{"formula": "Si24.1Sr14.8Al3.4O36.9N20.8 glass", "xc": "r²SCAN+rVV10", "remark": "a learned potential made the glass; this method failed its lab check; its conductivities tend to be low", "thermal conductivity at 600 K from Allen-Feldman theory [W/(m·K)]": 0.813}